First-principles data

Fe₆GaAl [Cmmm] was studied in r2SCAN, harmonic, where its ω_max (r2SCAN) equals 375 1/cm, its minimum r2SCAN phonon frequency at cell-doubling zone-boundary points (negative if imaginary) equals 10 1/cm, its first phonon band gap edge ratio from r2SCAN (upper/lower, 1 when there is no gap) equals 1.1 and its harmonic vibrational heat capacity per unit volume at 298 K calculated with r2SCAN equals 3.1 MJ/(m³·K).
The (001) face of MgHg₄Te₅ [I4̄m2] was studied in DFT (r2SCAN), where its E_surf equals 0.14 J/m^2.
Within DFT (r2SCAN), Pd3Te8 [R-3] is found to have a bulk modulus B of 65 GPa.
Within DFT-PBEsol, Er5Ni2In [I4/mcm] is found to have a volume per atom of 22.9 Å3/atom.